First-principles data

- a free-standing (-111) film of 6 cation layers cut from monoclinic (P21/c) HfO2, bare, doped with 1 N for O and 1 F for O per 44 Å² cell, dopants in the second cation layer: r2SCAN+rVV10 (remark: this method missed its lab check) segregation energy from the film's middle (negative if favorable) -0.143 eV per N
- isolated slab with 6 metal-atom layers built from bulk ferroelectric Pca21 Hf0.5Zr0.5O2 in the (001) orientation, polar axis c, Hf and Zr in alternate planes, 1×2 cell, with 2 × (OH⁻ added on the positive face and H⁺ added on the negative face), doped with 2 N for O and 1 O vacancy per 53 Å² cell, dopants in the outermost cation layer at the polarization's positive face: LDA on r2SCAN+rVV10 geometries (remark: the same calculation in r2SCAN+rVV10 missed its lab check; includes a lasting rearrangement of the host; includes the doped film's leaving its phase with the dopants in the middle) segregation energy from the film's middle (negative if favorable) -0.333 eV per N